crystal, system, method, remark, result
"Li and In co-doped wurtzite ZnO (25% and 25% of cation sites, respectively)", "zero stress, single Zn24Li12In12O48 SQS, monodomain state", r2SCAN+rVV10, this method missed its lab check, "piezoelectric constant d33 57.6 pm/V; piezoelectric constant d31 -23.0 pm/V; piezoelectric constant d15 -15.0 pm/V; piezoelectric constant d33,f of a clamped film (along c) 19.84 pm/V"
"Mg and Zr co-doped wurtzite GaN (16.7% and 16.7% of cation sites, respectively)", "zero stress, single Ga32Mg8Zr8N48 SQS, monodomain state", HSE, the same calculation in r2SCAN+rVV10 missed its lab check, "piezoelectric constant d33 10.8 pm/V; piezoelectric constant d31 -4.0 pm/V; piezoelectric constant d15 -3.3 pm/V; piezoelectric constant d33,f of a clamped film (along c) 7.21 pm/V"
polar orthorhombic (Pca21) ZrO2 with Sc on 18.8% of the cation sites and compensating vacancies on 4.69% of the O sites, "stress-free, one quasi-random Zr26Sc6O61 cell, single domain, axis 1 the long one and 3 along the polarization as counted from fluorite", r2SCAN+rVV10, not checked against measurements; a more distorted form of the stress-free polar phase is lower; functionals disagree widely, "piezoelectric constant d33 -0.1 pm/V; piezoelectric constant d33,f of a clamped film (along c) -0.12 pm/V"
wz-AlN with a cation-site In concentration of 16.7%, "zero stress, single Al40In8N48 SQS, monodomain state", LDA, the same calculation in r2SCAN+rVV10 missed its lab check, "piezoelectric constant d33 5.7 pm/V; piezoelectric constant d31 -2.6 pm/V; piezoelectric constant d15 -4.0 pm/V; piezoelectric constant d33,f of a clamped film (along c) 4.10 pm/V"